Computed values

MgSiAs2 (001)/AlAs (100) junction, fit 2 by r²SCAN+rVV10 with dielectric-dependent hybrid r²SCAN band edges (remark: not checked against measurements) => barrier height for electrons going from AlAs to MgSiAs2 -0.01 eV
tetragonal Zr2MnAg [P4/mmm] by r²SCAN => magnon stiffness constant D 982 meV Å², exchange constant A 10 pJ/m
monoclinic CH5S [Cc] by r²SCAN+rVV10 => T_vis of a 10 nm film 87 %
monoclinic Pd3Ag4Au2 [C2/m] by r²SCAN => electric field gradient Vzz at Au -4.40 ×10²¹ V/m², Au quadrupolar asymmetry parameter ηQ 0.61, absolute value of eQV_zz/h at the gold nucleus 58.2 MHz, position of the highest-frequency peak in the gold NQR spectrum 30.8 MHz
monoclinic CaAgAu [C2/m], recoil-free γ-ray resonance absorption by gold-197 by r²SCAN => quadrupole splitting ΔEQ of Au 1.99 mm/s, electric field gradient Vzz at Au 17.6 ×10²¹ V/m², Au quadrupolar asymmetry parameter ηQ 0.64
rhombohedral Li6TlIrO6 [R-3m] by r²SCAN => electric field gradient Vzz at Tl -5.24 ×10²¹ V/m², Tl quadrupolar asymmetry parameter ηQ 0.49
tetragonal Mn2Rh9Cu [P4/mmm] by r²SCAN+SOC => m_orb(Mn) for M ∥ a 0.027 μB, orbital contribution to the Mn magnetic moment with spins oriented along the c axis 0.026 μB
PdAuF4 [C2/c], 197Au Mössbauer spectrum by r²SCAN => quadrupole splitting ΔEQ of Au 1.79 mm/s, electric field gradient Vzz at Au 16.6 ×10²¹ V/m², Au quadrupolar asymmetry parameter ηQ 0.35
tetragonal Ag2BeSnSe4 [I-4] by GW (G0W0 from r²SCAN) => calculated energy gap 1.66 eV
tetragonal Mg4Ir [I4/m], recoil-free γ-ray resonance absorption by iridium-193 by r²SCAN => quadrupole splitting ΔEQ of Ir 0.70 mm/s, electric field gradient Vzz at Ir 4.54 ×10²¹ V/m², Ir quadrupolar asymmetry parameter ηQ 0.00
tetragonal La5AuZn2 [I4/mcm], recoil-free γ-ray resonance absorption by gold-197 by r²SCAN => quadrupole splitting ΔEQ of Au -0.96 mm/s, electric field gradient Vzz at Au -9.04 ×10²¹ V/m², Au quadrupolar asymmetry parameter ηQ 0.00
orthorhombic CoRh4Ga3 [Pmmm] by r²SCAN => Co 3d partial density of states at the Fermi level per eV per Co atom 0.72, Rh 4d partial density of states at the Fermi level per eV per Rh atom 0.31, Ga 4s partial density of states at the Fermi level per eV per Ga atom 0.017, Ga 4p partial density of states at the Fermi level per eV per Ga atom 0.072